First-principles data

Ca1 O4 W1 [P2/c]; HSE06 (remark: doubtful: it includes the strain energy of another functional's geometry); formation energy: -2.65 eV atom⁻¹; vs measured: Ca1 O4 W1 (I41/a): formation enthalpy -381.5 kcal/mol (298 K, hydrogen reduction equilibrium)
Cu1 Ir3 [Cmmm]; LDA+SOC; average DOS within approximately ±0.2 eV of the Fermi level: 1.384 states/eV per atom; avg. Fermi velocity vF: 2.930 10⁵ m/s